Computed values

- Pb2TeS in P4/mmm: PET-OMat-S (machine-learned potential) volume 31.5 Å3/atom
- NbPt2Se6 in P-3m1, no. 164, bismuth incorporated on the platinum sublattice (Bi_Pt), 25% Bi: rev-vdW-DF2 mean density of states in a window of roughly ±0.4 eV centred on EF 0.445 states/eV per atom
- Ta2NbWMo2 in Cmm2: r²SCAN+D3(BJ) mean density of states in a window of roughly ±0.2 eV centred on EF 0.655 states/eV per atom
- epsilon-Ag3Sn in Pmmn, no. 59: TPSS mean density of states in a window of roughly ±0.4 eV centred on EF 0.263 states/eV per atom